formula & symmetry & functional & result \\
\hline
BaBiSbO6 & P-31c, no. 163 & r²SCAN & gap slope with pressure 43.0 meV/GPa; computed gap slope with log volume -3.35 eV; computed least direct gap slope with log volume -2.99 eV; hydrostatic bulk modulus 77.9 GPa \\
K2NaCrO4 & I-4, no. 82 & r2SCAN+U & gap slope with pressure 4.2 meV/GPa; computed gap slope with log volume -0.16 eV; computed least direct gap slope with log volume -0.55 eV; log moment slope with log volume 0.12; hydrostatic bulk modulus 38.7 GPa \\
BaRh2(SeO3)4 & P2/c, no. 13 & r²SCAN & gap slope with pressure 42.4 meV/GPa; computed gap slope with log volume -2.53 eV; computed least direct gap slope with log volume -0.95 eV; hydrostatic bulk modulus 59.6 GPa \\
AgScSnSe3 & Cmcm, no. 63 & r²SCAN & gap slope with pressure -159 meV/GPa; computed gap slope with log volume 5.43 eV; hydrostatic bulk modulus 34.1 GPa \\
Sr2LaGa11O20 & Cm, no. 8 & r²SCAN & gap slope with pressure 29.8 meV/GPa; computed gap slope with log volume -3.38 eV; computed least direct gap slope with log volume -3.18 eV; hydrostatic bulk modulus 113 GPa \\
RuTeSe & P2_1/c, no. 14 & r²SCAN & gap slope with pressure 12.6 meV/GPa; computed gap slope with log volume -1.58 eV; computed least direct gap slope with log volume -2.37 eV; hydrostatic bulk modulus 126 GPa \\
Sr2(CN2)Cl2 & C2/m & r²SCAN & gap slope with pressure 91.8 meV/GPa; computed gap slope with log volume -4.14 eV; hydrostatic bulk modulus 45.1 GPa \\
PdS2O7 & P21/c & r²SCAN & gap slope with pressure -119 meV/GPa; computed gap slope with log volume 2.39 eV; hydrostatic bulk modulus 20.0 GPa \\
rhenium ditelluride & P-1, no. 2 & r2SCAN+rVV10 & gap slope with pressure -148 meV/GPa; computed gap slope with log volume 4.54 eV; computed least direct gap slope with log volume 1.98 eV; hydrostatic bulk modulus 30.7 GPa \\
(I2)(AsF6) & C2/m & r2SCAN+rVV10 & gap slope with pressure -42.8 meV/GPa; computed gap slope with log volume 0.68 eV; computed least direct gap slope with log volume 0.33 eV; hydrostatic bulk modulus 15.9 GPa \\
KSn(SO4)F & P-1, no. 2 & r²SCAN & gap slope with pressure -164 meV/GPa; computed gap slope with log volume 3.01 eV; computed least direct gap slope with log volume 0.76 eV; hydrostatic bulk modulus 18.4 GPa \\
RbZn2(SeO3)2(OH) & P-1, no. 2 & r²SCAN & gap slope with pressure -30.6 meV/GPa; computed gap slope with log volume 0.66 eV; computed least direct gap slope with log volume 0.41 eV; hydrostatic bulk modulus 21.4 GPa \\
CaMg4V3O12 & Cc, no. 9 & r2SCAN+U & gap slope with pressure -6.8 meV/GPa; computed gap slope with log volume 0.82 eV; computed least direct gap slope with log volume 0.90 eV; log moment slope with log volume 0.03; hydrostatic bulk modulus 122 GPa \\
BaTe2F10 & C2/c, no. 15 & r2SCAN+rVV10 & gap slope with pressure -63.9 meV/GPa; computed gap slope with log volume 2.17 eV; computed least direct gap slope with log volume 2.00 eV; hydrostatic bulk modulus 34.0 GPa \\
K3AlTe3 & P2_1/c, no. 14 & r2SCAN+rVV10 & gap slope with pressure 0.5 meV/GPa; computed gap slope with log volume -0.01 eV; computed least direct gap slope with log volume -0.04 eV; hydrostatic bulk modulus 14.7 GPa \\
MnSn(BO3)2 & R-3 & r2SCAN+U & gap slope with pressure -1.7 meV/GPa; computed gap slope with log volume 0.25 eV; computed least direct gap slope with log volume 0.25 eV; log moment slope with log volume 0.03; hydrostatic bulk modulus 146 GPa \\